Simulation summary

DFT (r2SCAN) predicts that C solute at the Σ19(116)[1-10] symmetric tilt GB in bcc W (interstitial dopant, areal concentration 1.62×10¹⁸ m⁻²) has a minimum C-W distance of 2.18 Å, a carbon solute charge by Bader partitioning of -1.62 e and an additional expansion perpendicular to the boundary plane vs. the clean boundary of 0.00 Å.